## freestanding (011)-oriented ZrO2 thin film 8 cation layers thick, cut from the ferroelectric orthorhombic Pca2_1 phase, polarization along c, HCl adsorbed on both sides, 3 per side per 38 Å² surface cell
PBEsol on r²SCAN+rVV10 geometries results
remark: not checked against measurements; it may have no barrier to the lower form; some molecules are loosely bound and turn easily; sensitive to the arrangement of H; only metastable
vacuum level on the side the polarization points toward minus that on the opposite side: -1.06 eV

## freestanding (100)-oriented Hf0.5Zr0.5O2 thin film 4 cation layers thick, cut from the ferroelectric orthorhombic Pca2_1 phase, spontaneous polarization along c, Hf/Zr/Hf/Zr plane sequence, top and bottom surfaces each with 2 H2O added per 26 Å²
HSE06 on r²SCAN+rVV10 geometries results
remark: not checked against measurements; sensitive to the arrangement of H
vacuum level on the side the polarization points toward minus that on the opposite side: -0.30 eV
change in ionization potential relative to the bare film (from the bulk VBM, averaged over both surfaces): -1.59 eV

## freestanding (011)-oriented HfO2 thin film 8 cation layers thick, cut from the ferroelectric orthorhombic Pca2_1 phase, c-axis polarization, per 37 Å² cell: 1 extra OH⁻ on the positive side, 1 extra H⁺ on the negative side
HSE06 on r²SCAN+rVV10 geometries results
remark: not checked against measurements; sensitive to the arrangement of H
vacuum level on the side the polarization points toward minus that on the opposite side: 1.49 eV